PBEsol gives Al substituting for Ni at the Σ9 (221)[1-10] symmetric tilt grain boundary in CsCl-type NiAl (one antisite atom per 0.74 nm²) (remark: not checked against measurements) a solute segregation energy to the energetically preferred site from a substitutional site in bulk NiAl (negative if bound) of -1.19 eV.